Simulation summary

At the DFT (PBE) level, zinc tin trioxide (#12) (remark: doubtful) shows a directional harmonic mean hole mass ⟨1/mh*⟩⁻¹ of 3.148 m₀.
According to AM05, Mg3Zn3TeSe5 (#157) has a directional harmonic mean hole mass ⟨1/mh*⟩⁻¹ of 0.349 m₀ and an alloy formation enthalpy from the P3m1 parent compounds MgZnTe2 and MgZnSe2 of -10.38 meV per atom.
At the optB88-vdW level, Ge2SnN4 (#6) (remark: doubtful) shows a directional harmonic mean hole mass ⟨1/mh*⟩⁻¹ of 3.027 m₀.
At the revTPSS level, Al2In2P2AsSb (Pm) shows a directional harmonic mean hole mass ⟨1/mh*⟩⁻¹ of 0.171 m₀ and an alloy formation enthalpy from the Pm parent compounds In4P2AsSb and Al4P2AsSb of 14.20 meV per atom.
At the r2SCAN meta-GGA level, Hf2Zr4Ni3Pt3Ge6 (#115) shows a directional harmonic mean hole mass ⟨1/mh*⟩⁻¹ of 0.466 m₀ and an alloy formation enthalpy from the P-4m2 parent compounds Zr2NiPtGe2 and Hf2NiPtGe2 of 0.048 meV per atom.
According to DFT (PBE), Cd3Zn3Se3Te2S (#8) has a directional harmonic mean hole mass ⟨1/mh*⟩⁻¹ of 0.228 m₀.
At the DFT (PBE) level, ZnHgIn4S8 (zinc mercury indium sulfide) (#216) shows a directional harmonic mean hole mass ⟨1/mh*⟩⁻¹ of 1.056 m₀, a modulus of rigidity (Hill average) of 23.57 GPa, a Hill-averaged Young's modulus of 63.07 GPa, a highest zone-center phonon frequency of the computed cell of 347.2 cm⁻¹, an alloy formation enthalpy from the Fd-3m parent compounds ZnIn2S4 and HgIn2S4 of 7.705 meV per atom and a Poisson's ratio (Voigt–Reuss–Hill average) of 0.338.
At the DFT-LDA level, RbAlHf2S5O (#38) shows a directional harmonic mean hole mass ⟨1/mh*⟩⁻¹ of 0.783 m₀.
At the r2SCAN meta-GGA level, MgBe3O4 (magnesium beryllium oxide) (#8) (remark: doubtful) shows a directional harmonic mean hole mass ⟨1/mh*⟩⁻¹ of 1.660 m₀.
According to DFT (PBEsol), In3Al2As4Sb (Cm) has a directional harmonic mean hole mass ⟨1/mh*⟩⁻¹ of 0.067 m₀, a modulus of rigidity (Hill average) of 29.41 GPa, a Hill-averaged Young's modulus of 75.74 GPa, a Poisson's ratio (Voigt–Reuss–Hill average) of 0.288 and an empirically estimated Vickers hardness of 4.441 GPa.
At the PBE+rVV10L level, Pb2SSe (P3m1) shows a directional harmonic mean hole mass ⟨1/mh*⟩⁻¹ of 0.245 m₀.
At the DFT (PBE) level, BaSrHf2O6 (barium strontium hafnium oxide) (#65) (remark: doubtful) shows a directional harmonic mean hole mass ⟨1/mh*⟩⁻¹ of 1.462 m₀.
At the DFT (PBE) level, wurtzite-stannite Li2CdGeS4 shows a directional harmonic mean hole mass ⟨1/mh*⟩⁻¹ of 0.812 m₀.
According to PBE+D3(BJ), a nanosheet of BiInSe3 (bismuth indium selenide) (#160) (layer number N = 1) has a directional harmonic mean hole mass ⟨1/mh*⟩⁻¹ of 0.442 m₀.
At the GLLB-SC level, a nanosheet of ordered W0.5Mo0.5Se2 (#59) (2 layers thick) shows a directional harmonic mean hole mass ⟨1/mh*⟩⁻¹ of 1.252 m₀.
According to PBE+D3(BJ), ordered W0.25Mo0.75S2 (#8) has a directional harmonic mean hole mass ⟨1/mh*⟩⁻¹ of 0.680 m₀.